{"formula": "monoclinic MgTlRbI4", "sg": "P2_1/m", "xc": "r2SCAN+rVV10", "mean Bader charge (Rb) [e]": 0.84, "mean Bader charge (Tl) [e]": 0.63, "mean Bader charge (Mg) [e]": 1.65, "mean Bader charge (I) [e]": -0.78}
{"formula": "trigonal PaPb2Ba3O9", "sg": "P-3m1", "xc": "DFT-r2SCAN", "reflectance (450 nm) [%]": 22, "reflectance (550 nm) [%]": 17, "reflectance (633 nm) [%]": 15, "reflectance (650 nm) [%]": 14}